First-principles data

* Si2Cl6 adsorbed on bare GaN(10-10), coverage 1.01 per nm², intact: rev-vdW-DF2//r²SCAN+rVV10 (remark: not checked against measurements; partly dissociated, with a bond stretched by over 18%; at best metastable, as a reacted form is lower in r2SCAN+rVV10) E_ads (negative for stable adsorption) -2.14 eV
* one more CO adsorbate on an Ir(211) slab preloaded with 7.3 CO per nm², 1.09 nm² of surface per periodic cell: rev-vdW-DF2 (remark: this method missed its lab check on clean surfaces; the layer rearranges into a higher form than its reference, and a lower one may exist; the layer has a lower arrangement that the search missed) adsorption energy (negative values indicate binding) -2.06 eV, adsorption energy difference from the bare surface (positive if weaker) 0.40 eV
* MeOH adsorbed on amorphous Si3N4 with 4.3 F and 4.3 NH per nm², coverage 0.86 per nm², intact: r²SCAN+rVV10 (remark: not checked against measurements; one small patch, and a learned potential made the glass; the surface is metastable, as it has a lower form) E_ads (negative for stable adsorption) -0.71 eV
* Rh(CH2CHCH2)3 on CO-precovered Rh(211) (7.3 CO/nm²), 1.78 nm² of surface per periodic cell: RPBE//rev-vdW-DF2 (remark: the same calculation in rev-vdW-DF2 missed its lab check on clean surfaces; an adsorbed state may be short-lived) adsorption energy (negative values indicate binding) 1.67 eV
* Ru(tmm)(CO)3 adsorbed on Ru(10-15) precovered with 2.4 tmm per nm², 1.69 nm² cell, tmm: trimethylenemethane: RPBE//rev-vdW-DF2 (remark: the same calculation in rev-vdW-DF2 missed its lab check on clean surfaces; a ligand is bound by another atom than usual) adsorption energy (negative values indicate binding) 0.98 eV
* RuH2(PF3)4 adsorbed on RuAl(110) exposing both Al and Ru atoms: optB88-vdW//rev-vdW-DF2 (remark: the same calculation in rev-vdW-DF2 missed its lab check; a pose with a barely broken bond is lower; some starts fell apart, so it may be short-lived) adsorption energy (negative values indicate binding) -1.32 eV, formation energy relative to Ru(s), HF(g), PH3(g) and H2(g) -9.58 eV
* adsorbed C2H6 on rutile TiO2(110) after chlorination to 2.6 terminal plus 2.6 bridging Cl per nm², molecularly adsorbed at 0.87 per nm²: RPBE-D3//r²SCAN+rVV10 (remark: not checked against measurements; depends on the slab's thickness) E_ads (negative for stable adsorption) -0.45 eV
* MeOH adsorbed on Si(111), with one F on each top Si atom, molecularly adsorbed at 0.87 per nm²: ωB97M-V//r²SCAN+rVV10 (remark: not checked against measurements; an idealized termination) E_ads (negative for stable adsorption) -0.42 eV
* adsorbed C2H4 on the silicon-terminated (210) surface of HfSi (indexed with b < c < a): rev-vdW-DF2 (remark: this method missed its lab check) adsorption energy (negative values indicate binding) -0.83 eV, formation energy with CH4(g) and H2(g) as reference states 1.53 eV
* SiMe4 adsorbed on bare bixbyite In2O3(111), coverage 0.56 per nm², intact: ωB97M-V//r²SCAN+rVV10 (remark: not checked against measurements) E_ads (negative for stable adsorption) -0.75 eV
* MoCl5 on α-cristobalite SiO2 (101) with 4.9 F per square nanometre, molecularly adsorbed at 0.61 per nm²: rev-vdW-DF2//r²SCAN+rVV10 (remark: not checked against measurements) E_ads (negative for stable adsorption) -0.37 eV
* Al(iPr-amd)(C2H5)2 adsorbed on Al/Cu-terminated θ-CuAl2(101), iPr-amd: N,N'-diisopropylacetamidinate: optB88-vdW//rev-vdW-DF2 (remark: the same calculation in rev-vdW-DF2 missed its lab check) adsorption energy (negative values indicate binding) -1.24 eV, formation energy relative to Al(s), CH4(g), NH3(g) and H2(g) 6.62 eV
* Al(CH3CH(CH2)CH3)3 adsorbed on Al/Sc-terminated Al3Sc(111) precovered with 6.9 Br per nm², 2.03 nm² of surface per periodic cell: optB88-vdW//rev-vdW-DF2 (remark: the same calculation in rev-vdW-DF2 missed its lab check on clean surfaces) adsorption energy (negative values indicate binding) -1.07 eV
* Si2H6 on the Si-terminated (111) surface of CoSi2 precovered with 9.9 Cl/nm², 1.12 nm² of surface per periodic cell: RPBE//rev-vdW-DF2 (remark: the same calculation in rev-vdW-DF2 missed its lab check on clean surfaces; the surface itself rearranges; the layer has a lower arrangement that the search missed; may include a further rebuilding of the surface) adsorption energy (negative values indicate binding) 0.15 eV, adsorption energy difference from the bare surface (positive if weaker) -0.04 eV
* B2H6 adsorbed on hydroxylated m-HfO2(001), 7.6 bridging OH nm⁻², molecularly adsorbed at 0.95 per nm²: ωB97M-V//r²SCAN+rVV10 (remark: not checked against measurements; at best metastable, as a reacted form is lower in r2SCAN+rVV10) E_ads (negative for stable adsorption) -0.45 eV
* C2H2 adsorbed on Al/Co-terminated CoAl(110) precovered with 4.4 CO per nm², 0.91 nm² cell: r²SCAN+rVV10//rev-vdW-DF2 (remark: the same calculation in rev-vdW-DF2 missed its lab check on clean surfaces; the energy of spin polarization is rev-vdW-DF2's; the slab's lower magnetic state isn't used) adsorption energy (negative values indicate binding) -3.43 eV, adsorption energy difference from the bare surface (positive if weaker) 0.05 eV